Computed values

Compound  Case  Method  Bond order (Wiberg) of the Si–O linkage to the departing fragment  IAO net charge q(Si) of the central atom [e]  IAO charge on the leaving O [e]
first intermediate in the aqueous cleavage of the Si-O bond of SiF3-OSiH3 (a cluster model of SiO2) by water (helped by H2SO4)  3 further explicit waters, etchant at 1 mol/L, its parts already together, associative path; at this point: adduct  ωB97M-V/SMD//B3LYP-D4  0.69  2.03  -1.01